DFT results

barium lead sulfide (BaPb3S4) (P4/mmm, no. 123) was studied in AM05, where its average electron effective mass equals 0.18 m_0.

barium platinate (BaPtO3) (Cmcm, no. 63) was studied in LMBJ (remark: doubtful), where its average electron effective mass equals 2.24 m_0.

Within DFT-PBEsol, Li3AcAs2 (P-3m1) is found to have an average electron effective mass of 0.25 m_0.

Ag2ZnSiTe4 (I-4) (on the lattice of Na2ZnSiTe4) was studied in DFT-r2SCAN, where its average electron effective mass equals 0.11 m_0.

Within DFT-r2SCAN, Cd5Zn2S6Se (R3m) (-1% uniaxial strain along [0001]) is found to have an average electron effective mass of 0.15 m_0.

La2S2Se (R-3m) was studied in r²SCAN+D3(BJ) (remark: doubtful), where its average electron effective mass equals 1.68 m_0.

molybdenum tungsten telluride (Mo3WTe8) (Imm2, no. 44) (uniaxial ε_[100] = -2.4%, ε_⊥ = 0) was studied in DFT (LDA) (remark: doubtful), where its average electron effective mass equals 0.42 m_0.

C6H18AlCl3N2 (Pnma, no. 62) (uniaxial ε_[100] = +2%, ε_⊥ = 0) was studied in HSE06+D3, where its average electron effective mass equals 1.12 m_0.

Within DFT-r2SCAN, silicon diselenide (SiSe2) (I-42d, no. 122) (under 6 GPa pressure) is found to have an average electron effective mass of 0.37 m_0.

Within HISS, manganese silicide (Mn4Si7) (P-4c2, no. 116) is found to have an average electron effective mass of 1.26 m_0.

B8N2AsP3Sb2 (C2, no. 5) was studied in SCAN, where its average electron effective mass equals 0.30 m_0.

Within DFT-r2SCAN, potassium lithium scandium bromide (K2LiScBr6) (I4/m, no. 87) (remark: doubtful) is found to have an average electron effective mass of 2.87 m_0.

Within DFT-PBEsol, barium calcium magnesium phosphide (BaCaMg4P4) (Cmme, no. 67) is found to have an average electron effective mass of 0.27 m_0.

Within MS2, Ag2InAsTe4 (I-4, no. 82) is found to have an average electron effective mass of 0.29 m_0.

GaBN2 (P-4m2, no. 115) (-1% axial strain in the [110] direction) was studied in DFT (LDA) (remark: doubtful: the result may have an error that comes from the set-up or the analysis), where its average electron effective mass equals 0.46 m_0.

Within DFT-PBEsol, silver metasilicate (Ag2SiO3) (P212121, no. 19) (+1.5% biaxial strain parallel to (001)) is found to have an average electron effective mass of 0.58 m_0.